Simulation summary

crystal; symmetry; method; result
K4In3RuO8; R-3m; r2SCAN; "me* (∥ ab) 7.3 m₀; electron effective mass along c 16 m₀"
AgPbS₃Y; C2/m; r2SCAN; "conduction-band effective mass at 5° from the a axis 0.24 m₀; me*[010] 0.33 m₀; electron effective mass at 5° from c* 0.54 m₀"
phenakite-type BeN₄P₂; -; r2SCAN; "me* (∥ ab) 2.0 m₀; electron effective mass along c 0.46 m₀"
FNSr₂; R3̄m; r2SCAN; "me* (∥ ab) 0.37 m₀; electron effective mass along c 0.46 m₀"
TlAg2ReBr8; P2/m; r2SCAN+rVV10; "[101̄]-direction electron mass 0.32 m₀; me*[010] 0.92 m₀; electron effective mass at 7° from [101] 25 m₀"
RuSeTe; P2₁/c; r2SCAN; "me*[010] 0.61 m₀; electron effective mass at 8° from [101̄] 0.99 m₀; electron effective mass at 8° from [101] 1.3 m₀"
H₁₀N₂O₈P₂; P2₁/c; r2SCAN+rVV10; "effective electron mass at 5° to the a* axis 0.54 m₀; electron effective mass me* at 5° from c 0.71 m₀; me*[010] 1.1 m₀"
C₁₄H₁₄O₂S₂; C2/c; r2SCAN+rVV10; "electron effective mass at 12° from [101̄] 13 m₀; electron effective mass at 28° from [101] 26 m₀; me*[010] 36 m₀"